RPBE//rev-vdW-DF2 predicts that I–Si bond cleavage in adsorbed SiI on Cu(111), leaving I* and Si* (remark: the saddle is mainly another motion than the bond's breaking) has an activation energy (E$_a$) relative to the adsorbed reactant state of 0.36 eV.

HSE06 hybrid DFT predicts that wurtzite Al$_{0.75}$Sc$_{0.25}$N in which Si replaces 2.08% of the cations and C replaces 2.08% of the anions (fully relaxed Al$_{35}$Sc$_{12}$SiCN$_{47}$ supercell, one special quasi-random structure) (remark: this method missed its lab check) has a calculated electronic band gap (counting any defect levels) of 4.18 eV.

HSE06 hybrid DFT predicts that a +2 charged peroxide defect (self-trapped holes) in amorphous InGaZnO$_4$ with a low density of 5.24 g cm⁻³ (averaged over sites at the valence band maximum, Fermi level at the CBM, relative to the defect-free film) (remark: a learned potential made the glass; not checked against measurements, and a related check on crystals missed) has an E$_{form}$, charge state +2 of 3.72 eV.

r²SCAN+rVV10//rev-vdW-DF2 predicts that the loss of one O atom from adsorbed MoOF$_4$ to the Mo(321) surface, leaving MoF$_4$* and O* (remark: the same calculation in rev-vdW-DF2 missed its lab check; it probably has a faster way to split; no saddle, as the path falls straight to the products) has a ΔE$_{max}$ of the proposed path vs. adsorbed reactant of 0.12 eV and a maximum energy along the proposed reaction path, relative to the gas-phase reactant of -4.96 eV.